At the MACE-MPA-0 (machine-learned potential) level, trigonal BaK2O2 (space group P-3m1) shows a lowest optical phonon at the zone centre (negative if imaginary) of 58.33 cm⁻¹.